Simulation summary

[r2SCAN] Zr₄IrN₂ (Cmcm, orthorhombic): reflectance at 450 nm = 41 %, reflectance at 550 nm = 49 %, reflectance at 633 nm = 57 %, reflectance at 650 nm = 58 %
[r2SCAN] Mg4ZnIn5 (P4/mmm): reflectance at 450 nm = 85 %, reflectance at 550 nm = 88 %, reflectance at 633 nm = 86 %, reflectance at 650 nm = 86 %
[r2SCAN] Sc₃InB₄ (Pmmm, orthorhombic): reflectance at 450 nm = 42 %, reflectance at 550 nm = 42 %, reflectance at 633 nm = 44 %, reflectance at 650 nm = 45 %
[r2SCAN] TaGa₃ (Imm2, orthorhombic): reflectance at 450 nm = 56 %, reflectance at 550 nm = 53 %, reflectance at 633 nm = 53 %, reflectance at 650 nm = 54 %
[r2SCAN] Hf2ZrCu6 (P6/mmm): reflectance at 450 nm = 50 %, reflectance at 550 nm = 64 %, reflectance at 633 nm = 66 %, reflectance at 650 nm = 67 %
[r2SCAN+rVV10] Sr₂SbO₂Te₂ (C2/m, monoclinic): reflectance at 450 nm = 24 %, reflectance at 550 nm = 25 %, reflectance at 633 nm = 31 %, reflectance at 650 nm = 31 %
[r2SCAN] MgNi₇As₂ (I4/mmm, tetragonal): reflectance at 450 nm = 52 %, reflectance at 550 nm = 60 %, reflectance at 633 nm = 63 %, reflectance at 650 nm = 63 %
[r2SCAN] Ag3Sb (Pmmn): reflectance at 450 nm = 60 %, reflectance at 550 nm = 60 %, reflectance at 633 nm = 58 %, reflectance at 650 nm = 57 %
[r2SCAN] CaLaIr (Pnma, orthorhombic): reflectance at 450 nm = 45 %, reflectance at 550 nm = 46 %, reflectance at 633 nm = 37 %, reflectance at 650 nm = 37 %
[r2SCAN] Ni₁₀GaB₃ (Fm3̄m, cubic): reflectance at 450 nm = 46 %, reflectance at 550 nm = 56 %, reflectance at 633 nm = 58 %, reflectance at 650 nm = 58 %
[r2SCAN] Fe₃Zn₅ (Cmmm, orthorhombic): reflectance at 450 nm = 48 %, reflectance at 550 nm = 49 %, reflectance at 633 nm = 54 %, reflectance at 650 nm = 55 %
[r2SCAN] Ni20Sn3B6 (Fm-3m): reflectance at 450 nm = 45 %, reflectance at 550 nm = 48 %, reflectance at 633 nm = 54 %, reflectance at 650 nm = 55 %
[r2SCAN] AgAl3 (Pmmn): reflectance at 450 nm = 84 %, reflectance at 550 nm = 82 %, reflectance at 633 nm = 81 %, reflectance at 650 nm = 81 %
[r2SCAN] SrZn3 (Pnma): reflectance at 450 nm = 61 %, reflectance at 550 nm = 66 %, reflectance at 633 nm = 69 %, reflectance at 650 nm = 70 %
[r2SCAN] Cu5Si (P-62m): reflectance at 450 nm = 47 %, reflectance at 550 nm = 65 %, reflectance at 633 nm = 71 %, reflectance at 650 nm = 71 %
[r2SCAN] Cu₃Ag₂Au₄ (C2/m, monoclinic): reflectance at 450 nm = 51 %, reflectance at 550 nm = 65 %, reflectance at 633 nm = 78 %, reflectance at 650 nm = 82 %
[r2SCAN] Rh₂Zn₂Ga (P4/mbm, tetragonal): reflectance at 450 nm = 44 %, reflectance at 550 nm = 48 %, reflectance at 633 nm = 53 %, reflectance at 650 nm = 56 %
[r2SCAN] Y₂Ni₄ZnGe₃ (P4̄m2, tetragonal): reflectance at 450 nm = 43 %, reflectance at 550 nm = 50 %, reflectance at 633 nm = 54 %, reflectance at 650 nm = 54 %
[r2SCAN] CaAu₂Al₅ (Immm, orthorhombic): reflectance at 450 nm = 63 %, reflectance at 550 nm = 61 %, reflectance at 633 nm = 58 %, reflectance at 650 nm = 58 %
[r2SCAN+rVV10] CaLa2AlN (P4/mmm): reflectance at 450 nm = 47 %, reflectance at 550 nm = 50 %, reflectance at 633 nm = 48 %, reflectance at 650 nm = 47 %
[r2SCAN] V3C2 (R-3c): reflectance at 450 nm = 54 %, reflectance at 550 nm = 57 %, reflectance at 633 nm = 57 %, reflectance at 650 nm = 57 %
[r2SCAN] Ca₄Mg₃In (R3̄m, rhombohedral): reflectance at 450 nm = 58 %, reflectance at 550 nm = 63 %, reflectance at 633 nm = 61 %, reflectance at 650 nm = 60 %
[r2SCAN] Ba₂Au₆ZnSi (Fm3̄m, cubic): reflectance at 450 nm = 45 %, reflectance at 550 nm = 27 %, reflectance at 633 nm = 41 %, reflectance at 650 nm = 46 %
[r2SCAN] La3Au2Zn2Si4 (Immm): reflectance at 450 nm = 50 %, reflectance at 550 nm = 52 %, reflectance at 633 nm = 50 %, reflectance at 650 nm = 50 %